Computed values

- H2* dissociation to 2 H* on Mo(110) pre-covered with 6.2 Br atoms/nm², 1.12 nm² cell: harmonic transition-state theory on rev-vdW-DF2 (remark: this method missed its lab check on clean surfaces' barriers) log₁₀ of the forward rate constant k_f (s⁻¹) at 200 °C 12.9, log₁₀ of the forward rate constant k_f (s⁻¹) at 300 °C 12.9, log₁₀ of the forward rate constant k_f (s⁻¹) at 400 °C 12.9, 300 °C reverse rate constant per site at unit coverages, log10(k/s⁻¹) 5.5, log10 γ (reaction probability per gas-phase collision with the surface, no blocking by the layer, 300 °C) 0.0